Ti3WO8 (space group P2) by OFR2 (remark: doubtful: it includes the strain energy of another functional's geometry) -> mixing energy relative to WO2 and TiO2 in the Pbcn structure 53.24 meV/atom